Calculated properties

We ran MACE-MPA-0 (machine-learned potential) on SrPbMo2O8 (I-4) and found that its lowest optical phonon at the zone centre (negative if imaginary) is 46.37 cm⁻¹.
When Pd<sub>3</sub>V<sub>2</sub>S<sub>8</sub> (P-3m1) is calculated with rVV10, the lowest optical phonon at the zone centre (negative if imaginary) is 73.52 cm⁻¹.